Calculated properties

Al$_{3}$TaO$_{7}$ [C222$_{1}$] | DFT-r2SCAN | electron effective mass: 1.15 electron masses
CrPt$_{2}$ [Immm] | PET-OMat-S (machine-learned potential) (remark: not the ground state) | bulk modulus: 166 GPa
Sc3InO [Pm-3m] | mBEEF | volume: 18 Å³ per atom
TiRuRhAl [Imm2] | DFT-r2SCAN | volume: 14 Å³ per atom